Calculated properties

Within r2SCAN meta-GGA, the (110) facet of monoclinic Ag2ZnIn2S5 in C2, monoclinic (remark: may be polar) is found to have a surface energy σ of 0.52 J m⁻².
Within r2SCAN meta-GGA, the (013) surface of Sr2CaP2 in Pnma is found to have a surface energy σ of 0.60 J m⁻².